DFT results

- amorphous phase of InGaZnO4 (270 K/ps quench), O atom (bonded to 1 Ga and 3 Zn at 1.92 to 2.06 Å), no defects, quench #1: LAK on r2SCAN geometries (remark: such values missed their lab check; a learned potential made the glass) ¹⁷O quadrupolar coupling constant C_Q -3.02 MHz